DFT results

* magnesium palladium telluride Mg2Pd5Te (space group Pbam), (110) slab: DFT (r2SCAN) E_vac − E_F 4.36 eV
* Ta2NbIr intermetallic (space group Fm-3m), (331) slab: DFT (r2SCAN) E_vac − E_F 4.09 eV
* AuIn2 intermetallic (space group Fm-3m), (111) slab: r²SCAN+rVV10 E_vac − E_F 4.19 eV
* hafnium tantalum silicide Hf2TaSi2 (space group P4/mbm), (310) slab: DFT (r2SCAN) E_vac − E_F 4.15 eV
* tungsten (space group Pm-3n), (211) slab: DFT (r2SCAN) E_vac − E_F 4.50 eV; vs experiment: W (Im-3m): work function = 4.5 eV ((211) face, photoelectric)
* Cu3Ge (space group Pm-3m), (211) surface: DFT (r2SCAN) E_vac − E_F 4.64 eV; vs experiment: Cu3Ge (ε1 (orthorhombic), Pmmn): work function = 4.47 eV (film, epitaxial on c-plane sapphire, twinned, average over surface, KPFM)
* strontium gallium germanide SrGaGe (space group P6_3/mmc), (11-28) slab: r²SCAN+rVV10 E_vac − E_F 3.53 eV
* titanium gallium nitride Ti4GaN2 (space group P6_3/mmc), (0001) slab: DFT (r2SCAN) E_vac − E_F 4.50 eV
* Eu2Y intermetallic (space group I4/mmm), (107) slab: r²SCAN+rVV10 E_vac − E_F 2.88 eV
* Fe2IrGa intermetallic (space group F-43m), (210) slab: DFT (r2SCAN) E_vac − E_F 4.40 eV
* Mo5Cr4 intermetallic (space group I4/mmm), (631) slab, spin-unpolarized: DFT-LDA E_vac − E_F 4.40 eV
* La3Au9In2 intermetallic (space group Immm), (123) slab: DFT (r2SCAN) E_vac − E_F 3.76 eV
* CaAu6 intermetallic (space group C2/c), (44-1) slab: DFT (r2SCAN) E_vac − E_F 4.33 eV
* Rh3Pd intermetallic (space group P4/mmm), (203) slab: DFT (r2SCAN) E_vac − E_F 5.00 eV
* copper aluminum germanide Cu15Al4Ge (space group P4/mmm), (113) slab: DFT (r2SCAN) E_vac − E_F 4.67 eV
* scandium gallium germanide Sc3Ga2Ge3 (space group I4cm), (100) slab: DFT (r2SCAN) E_vac − E_F 4.13 eV
* HfPd4In3 intermetallic (space group I4/mmm), (100) slab: DFT (r2SCAN) E_vac − E_F 4.48 eV
* ZrNb2Al4 (space group I4/mmm), (301) surface: DFT (r2SCAN) E_vac − E_F 3.90 eV
* neodymium scandium silicide Nd2ScSi2 (space group P4/mbm), (211) slab: DFT (r2SCAN) E_vac − E_F 3.24 eV
* Zr4Sn2CN (space group Pmma), (011) slab: DFT (r2SCAN) E_vac − E_F 3.52 eV
* α-manganese arsenide (space group P6_3/mmc), (10-12) slab: DFT (r2SCAN) E_vac − E_F 4.45 eV
* Ho3Co4Ga4 intermetallic (space group Immm), (101) slab: DFT (r2SCAN) E_vac − E_F 3.11 eV
* perovskite-type YRh3B (space group Pm-3m), (110) surface: DFT (r2SCAN) E_vac − E_F 4.01 eV
* PuNi3-type NdIr3, (01-15) slab: DFT (r2SCAN) E_vac − E_F 3.98 eV